First-principles data

| compound | system | functional | remark | result |
|---|---|---|---|---|
| a parallel bilayer of WSi2N4 sliding from AbBcBbA BcCaCcB to AbBcBbA CaAbAaC stacking | under a vertical pressure of 1 GPa, sites lettered from the bottom, anions in capitals | HSE06-D3(BJ) on r2SCAN+rVV10 geometries | not checked against measurements | change in the electrostatic potential rise from the vacuum below to the vacuum above -318.6 mV; magnitude of ΔP_2D/2 on switching (out-of-plane dipole per unit area) 1.410 pC/m |
| parallel bilayer of CdI2-type ZnCl2 on HfS2 sliding from AbC AbC to AbC BcA stacking | sites lettered from the bottom, anions in capitals, strained to a common lattice | HSE06-D3(BJ) on r2SCAN+rVV10 geometries | not checked against measurements | change in the electrostatic potential rise from the vacuum below to the vacuum above -23.0 mV; magnitude of ΔP_2D/2 on switching (out-of-plane dipole per unit area) 0.102 pC/m |
| a bilayer of WSSe (Se-W-S from the bottom) on WSSe (S-W-Se from the bottom) sliding from AbA BcB to AbA CaC stacking | under a vertical pressure of 1 GPa, sites lettered from the bottom, anions in capitals | HSE06-D3(BJ) on r2SCAN+rVV10 geometries | not checked against measurements | change in the electrostatic potential rise from the vacuum below to the vacuum above 89.9 mV; magnitude of ΔP_2D/2 on switching (out-of-plane dipole per unit area) 0.398 pC/m |
| a bilayer of GaSe-type Ga2SeTe (Te-Ga-Ga-Se from the bottom) on ZrSe2 sliding from AbC AbbA to AbC BccB stacking | sites lettered from the bottom, anions in capitals, strained to a common lattice | r2SCAN+rVV10 | not checked against measurements; rough, as the gap is nearly or fully closed | change in the electrostatic potential rise from the vacuum below to the vacuum above -68.4 mV; magnitude of ΔP_2D/2 on switching (out-of-plane dipole per unit area) 0.303 pC/m; interlayer binding energy (in AbC AbbA stacking) 16.69 meV/Å²; sliding energy barrier per cell from AbC AbbA stacking 21.43 meV per unit cell; ΔE_slide/A out of AbC AbbA stacking 1.666 meV Å⁻²; sliding barrier per unit cell out of AbC BccB stacking 8.20 meV per unit cell |